Simulation summary

Calculations on the reaction NH3 → NH2* + H* (dissociative adsorption) on m-HfO2(-111) surface, adsorbate-free (calculated in a cell of 1.31 square nanometers) with r2SCAN+rVV10 (remark: charges from the smooth valence density) yield a Bader charge of the reacting Hf atom at the transition state of 2.66 e, a Bader charge of the reacting O atom at the transition state of -1.32 e, a Bader charge of the reacting N atom at the transition state of -1.37 e and a Bader charge of the reacting H atom at the transition state of 0.62 e.